First-principles data

Calculations on an O atom (bonded to 2 Ga and 1 Zn; 3.41 Å from the defect) at an O vacancy holding one H (charge -1; as H on metal; the missing O was bonded to 1 In, 2 Ga and 1 Zn; nearest metals Ga at 1.8 Å, In at 2.5 Å, Ga at 2.5 Å, Zn at 2.7 Å and Zn at 2.9 Å) in low-density a-InGaZnO<sub>4</sub> model with ρ = 5.53 g·cm⁻³ with HSE06 on r2SCAN geometries (remark: such values missed their lab check; a learned potential made the glass; it may ionize in a larger cell; metals trap two of the electrons, and in HSE06 such forms are almost never as stable as charge +1; includes a lasting rearrangement of the glass) yield a ¹⁷O NMR quadrupolar coupling parameter C_Q of 5.17 MHz.